Computed values

## trigonal Nb2N (diniobium nitride) [P-31m, No. 162], La_{Nb} defect
RPBE on r2SCAN geometries results
remark: not checked against measurements
heat of solution of lanthanum (references: bulk La and bulk Nb): 2.61 eV

## the reaction HCHO* → HCO* + H* on Ru(0001) precovered with 2.5 acac per nm², 1.59 nm² cell, acac: acetylacetonate
RPBE//rev-vdW-DF2 results
remark: any barrier to entering the layer is left out
E_TS relative to the gas-phase reactant: 0.22 eV

## ZnO in the flat-layer P6_3/mmc-type hexagonal structure (planarity imposed), 4.17% of cation sites occupied by Co, stress-free, one quasi-random Zn46Co2O48 cell
HSE06 on r2SCAN+rVV10 geometries results
remark: not checked against measurements
valence-band maximum relative to that of the wurtzite phase, aligned at the anions: -0.06 eV
ΔCBM vs. wurtzite, anion alignment: 0.05 eV

## NiSi2 [Fm-3m], fluorite-type structure, in shear on (001) along [110], other stresses relaxed
r2SCAN results
remark: past the peak, where the crystal may have given way; past the first instability in r2SCAN
τ_true(γ = 40.2%): 11.6 GPa

## CH3C(CH2)CH3(a) → CH3C(CH)CH3(a) + H(a) on the Ni(111) facet
r2SCAN+rVV10//rev-vdW-DF2 results
remark: not checked against measurements
ΔE_rxn (species adsorbed separately): 0.01 eV

## a Si vacancy near the interface of Al2O3 on Si(001), 4.6 Å into the Si from interface 2, the lower (001) face of Si against Al2O3, at a site bonded to 4 Si
HISS results
remark: one site in one model; a nearby site is lower; a lower state of another sort isn't counted; the same calculation in HSE06 missed its lab check
spacing of the (q/q−1) and (q+1/q) charge transition levels, U_eff = ε(q/q−1) − ε(q+1/q), at q = 0: 0.63 eV

## gaseous IrCl(NH2), name: amidochloroiridium
binary-encounter-Bethe (BEB) theory on G0W0 levels//ωB97X-D3(BJ) results
remark: not checked against measurements; a ground state's spin is unsure
total electron-impact ionization cross section at 70 eV: 13.4 Å²
total electron-impact ionization cross section at 100 eV: 12.9 Å²
total electron-impact ionization cross section at 200 eV: 10.2 Å²
total electron-impact ionization cross section at 500 eV: 5.99 Å²
total electron-impact ionization cross section at 1000 eV: 3.63 Å²

## polar Pca2₁ phase of Hf0.5Zr0.5O2 with 3.12 cat.% Sr and compensating vacancies on 1.56% of O sites, (001) film at -2% biaxial strain, one quasi-random Zr16Hf15SrO63 cell, uniform polarization reversal with oxygen crossing the cation planes, through Pbcm
LDA results
remark: not checked against measurements
energy barrier for polarization reversal: 128.0 meV per formula unit
ΔE(reversed − initial), same dopant site occupancy: 0.5 meV per formula unit
P_s = ΔP/2 along the c axis: 64.7 μC/cm2

## GaAs (gallium arsenide), Ga_{As}-As_{Ga} associate, charge +1, spin 1/2, about Cs symmetry, nucleus: As with 4 Ga at 2.44 to 2.48 Å, 3.98 Å from the atom with the most spin, mean of 2 alike
DD-PBE0 on HSE06 geometries results
remark: probably depends on the cell's size; sensitive to the k-mesh
⁷⁵As nuclear quadrupole coupling constant: 14.7 MHz
atomic spin population (Voronoi partitioning): 0.067 electrons

## 5L WSe2 with AbA/CaC/BcB/CbC/BcB stacking, sites lettered from the bottom, anions in capitals
optB86b-vdW results
remark: not checked against measurements; sensitive to the choice of valence shells
interlayer E_bind (per interface): 25.13 meV/Å²

## cubic W (tungsten) [Im-3m, No. 229], Zr_W at the 71° mixed 1/2⟨111⟩ dislocation, Burgers vector 1/2⟨111⟩, line along ⟨111⟩, glide plane (110), one defect per 8.2 Å of line
r2SCAN on PBEsol geometries results
remark: this method missed its lab check
segregation energy to the dislocation, sign chosen so that positive means attraction: 0.97 eV

## the gas-phase dissociative ionization e⁻ + HfI(NMe2)3 → HfI(NMe2)2 + NMe2⁺ (rearranged) + 2 e⁻
r2SCAN-D4//ωB97X-D3(BJ) results
remark: not checked against measurements
reaction threshold energy from thermochemistry at 0 K: 10.03 eV

## gas-phase ligand metathesis Ir(acac)(CO)2 + GeH4 → IrH(CO)2 + GeH3OC(CH3)(CHC(CH3)(O)), acac: acetylacetonate
ωB97M-V//ωB97X-D3(BJ) results
Eckart tunneling correction factor for the highest transition state at 100 °C: 1
Eckart tunneling correction factor for the highest transition state at 200 °C: 1
Eckart tunneling correction factor for the highest transition state at 300 °C: 1
Eckart tunneling correction factor for the highest transition state at 400 °C: 1

## m-hafnia, W_{Hf}-Mg_{Hf} associate, charge -2, spin 1, about C1 symmetry, nucleus: Hf with 7 O at 2.04 to 2.25 Å, 3.42 Å from the atom with the most spin
r2SCAN on HSE06 geometries results
remark: hardly checked against measurements for such a metal; the isotropic part lacks core polarization
¹⁷⁷Hf isotropic hyperfine parameter a_iso: 7.72 MHz
axial part (A∥ − A_iso)/2 of the ¹⁷⁷Hf hyperfine tensor: 0.21 MHz

## gaseous Zr(O)H, name: hydridooxozirconium
ωB97M-V//ωB97X-D3(BJ) results
adiabatic electron affinity (EA_a): 1.18 eV

## bare (100) face of TiN, surface Ti atom (bonded to 5 N, and to O of the adsorbate; 0.1 Å above the adsorbate-free surface's top heavy atom) beside reacted SOCl2 (split into OS (on Ti) and 2 × Cl (on Ti)), coverage 0.86 per nm²
PBEsol ΔSCF on r2SCAN+rVV10 geometries results
remark: its lab check passed, but had no case like this; its calibration, in a metal, may not carry over; other products may be lower
Ti 2p3/2 core-level binding energy relative to E_F (calibrated against one experimental peak): 455.26 eV

## orthorhombic RhSi (rhodium silicide) [Pnma, No. 62], Ir_{Rh} defect
optB86b-vdW on r2SCAN geometries results
remark: not checked against measurements
heat of solution of iridium (references: bulk Ir and bulk Rh): 0.22 eV

## N substituting for O near the interface of Al2SiO5 on GaN(0001), 0.8 Å into the amorphous Al2SiO5 from interface 1, the Ga face, (0001), of GaN against Al2SiO5, at a site bonded to 2 Al + 1 Ga
HSE06 results
remark: one site in one model; a metastable level; not converged with the cell's size; this method missed its lab check
trap energy E_T − E_V for the +2/+1 transition, with respect to the GaN valence band: 1.73 eV
E_C − E_t (+2/+1, GaN): 1.48 eV
+2/+1 CTL referenced to the VBM of amorphous Al2SiO5: 2.53 eV
(+2/+1) charge transition level below the CBM of amorphous Al2SiO5: 3.19 eV
trap energy E_T − E_V for the +1/0 transition, with respect to the GaN valence band: 0.78 eV
E_C − E_t (+1/0, GaN): 2.43 eV

## layered hexagonal (held flat) AlN with As on 2.08% of the anion sites, stress-free, Al48N47As cell
LDA results
remark: not checked against measurements
energy relative to the wurtzite-type (B4) structure: 213.7 meV per formula unit

## a-In-Ga-O (cation ratio In:Ga = 1:2), O atom (bonded to 2 In and 1 Ga; 3.36 Å from the defect) at interstitial H (charge +1; as a hydroxyl; nearest metals Ga at 2.6 Å, Ga at 2.6 Å, Ga at 2.7 Å, Ga at 3.1 Å and In at 3.3 Å)
r2SCAN results
remark: such values missed their lab check; a learned potential made the glass; includes a lasting rearrangement of the glass
oxygen-17 quadrupolar coupling C_Q: 5.50 MHz
asymmetry parameter of the nuclear quadrupole interaction: 0.42

## transition state for conversion of MoCl3I and HI into MoCl2I2 and HCl by homogeneous vapor-phase protonolysis, triplet path
ωB97X-D3(BJ) results
imag. freq. (abs. value): 73 1/cm
Hirshfeld fragment charge (first reactant): 0.08 e
spin density summed over the first reactant's atoms: 1.90

## cubic La2O3 [Ia-3], interstitial Pd, with the pure elements as reservoirs
HSE06 results
remark: a lower state may be missing; a hybrid suits this metal reservoir poorly; not checked against measurements
midgap formation energy: 1.99 eV
most stable charge state with the Fermi level at midgap: 0.00 e
defect formation energy at the valence band maximum (q = +4): -4.17 eV
defect formation energy at the valence band maximum (q = +2): -2.19 eV
defect formation energy at the valence band maximum (q = +1): -0.11 eV
defect formation energy at the valence band maximum (q = 0): 1.99 eV

## gaseous BiPh2, name: diphenylbismuth
binary-encounter-Bethe (BEB) theory on G0W0 levels//ωB97X-D3(BJ) results
remark: not checked against measurements
rate coefficient for ionization by electron impact (Maxwell–Boltzmann distribution, k_BT_e = 2 eV): 2e-15 m³/s
rate coefficient for ionization by electron impact (Maxwell–Boltzmann distribution, k_BT_e = 3 eV): 1.2e-14 m³/s
rate coefficient for ionization by electron impact (Maxwell–Boltzmann distribution, k_BT_e = 5 eV): 6.2e-14 m³/s
rate coefficient for ionization by electron impact (Maxwell–Boltzmann distribution, k_BT_e = 10 eV): 2.7e-13 m³/s

## ordered Hf0.5Zr0.5O2 [Pc, No. 7], Ti_{Hf}-La_{Hf} associate, polar orthorhombic phase, Hf and Zr in alternate (001) planes, charge 0, spin 1/2, about C1 symmetry
DD-PBE0 on HSE06 geometries results
remark: a lower, rearranged state exists
total spin-up minus spin-down population of the Hf atoms: -0.01 electrons
total spin-up minus spin-down population of the La atoms: 0.01 electrons
total spin-up minus spin-down population of the O atoms: 1.05 electrons
total spin-up minus spin-down population of the Ti atoms: -0.03 electrons
total spin-up minus spin-down population of the Zr atoms: -0.01 electrons

## 4H-silicon carbide, Ti_{Si}-S_{C} associate, 4H polytype, charge +1, spin 1/2, on the quasi-cubic site of C and the quasi-cubic site of Si, about Cs symmetry, nucleus: C with 4 Si at 1.87 to 1.89 Å, 4.05 Å from the atom with the most spin, mean of 2 alike
HSE06 results
remark: not fully relaxed
¹³C Fermi contact term a: 12.5 MHz
axial component b of the carbon-13 hyperfine tensor (A∥ = a + 2b): 0.96 MHz
atomic spin population (Voronoi partitioning): 0.009 electrons
integrated s spin density inside the atomic PAW sphere: 0.002 electrons
p-projected spin magnetization within the atom's PAW sphere: 0.004 electrons

## the reaction Mo((CH3)3CN)2Cl2* → Mo((CH3)3CN)2Cl* + Cl* on Mo(110) precovered with 9.1 NH per nm², 1.75 nm² cell
RPBE//rev-vdW-DF2 results
remark: the layer rearranges into a higher form than its reference, and a lower one may exist; the layer has a lower arrangement that the search missed; the barrier may be far too high, as the path may not begin at the reactant's lowest pose; no saddle was found on the path; the reactant is unbound in this method, so this means little
activation energy along the proposed path, from the adsorbed reactant: 0.30 eV

## N_O-F complex near the a-Al2O3/a-InGaZnO4 interface, 2.5 Å into the amorphous InGaZnO4 from interface 1
HISS results
remark: one site in one model; includes a wider rearrangement of the stack; an unsure charge correction; not checked against measurements
E_bind of F (isolated-atom reference, positive = stable against loss of the atom), same charge +4 with and without the atom: 3.83 eV

## hexagonal TaSi2 (tantalum disilicide) [P6222, No. 180], free-standing [2-1-10] NW (diameter 1.07 nm), 30 atoms per repeat, as Ta10Si20
r2SCAN results
remark: partly reconstructed from the ideal cut; magnetic here, unlike the bulk, perhaps spuriously; functionals differ widely on its moments
Fermi-level DOS per atom: 0.519 states/(eV atom)

## alpha-aluminum oxide [R-3c, No. 167], O_{i}-Ga_{Al} associate, in its lowest form at each charge
r2SCAN results
remark: not checked against measurements
relaxation volume at charge +1, Fermi level at the top of the valence band: 12.6 Å³
relaxation volume in charge state +1 with the Fermi level at the conduction band minimum: 20.5 Å³

## the gas-phase abstraction Pt(CH3)2(CO)2 + O → Pt(CH2)(CH3)(CO)2 + OH
ωB97M-V//ωB97X-D3(BJ) results
Eckart tunneling correction factor for the highest transition state at 100 °C: 2.1
Eckart tunneling correction factor for the highest transition state at 200 °C: 1.7
Eckart tunneling correction factor for the highest transition state at 300 °C: 1.4
Eckart tunneling correction factor for the highest transition state at 400 °C: 1.3

## magnesium and zirconium co-doped GaN, hexagonal BN-like polymorph with planarity enforced, 16.7% and 16.7% of cation sites respectively, clamped to the wurtzite phase's (0001) plane at 0% biaxial strain, one quasi-random Ga32Mg8Zr8N48 cell
LDA results
remark: not checked against measurements
a lattice parameter: 3.260 Å
lattice constant c: 4.840 Å

## the reaction IrF6* → IrF5* + F* on Si-terminated IrSi(011) (axes b < a < c) precovered with 7.6 Cl per nm², 1.57 nm² cell
harmonic transition-state theory on RPBE//rev-vdW-DF2 results
remark: the barrier may be too high, as the path starts above the reactants' lowest state; the layer rearranges into a higher form than its reference, and a lower one may exist; any barrier to entering the layer is left out; the saddle is mainly another motion than the bond's breaking; may be too fast, as any rise to the separated fragments isn't counted
common logarithm of the reaction probability per surface collision from the gas phase at 300 °C, layer blocking not included: -4.0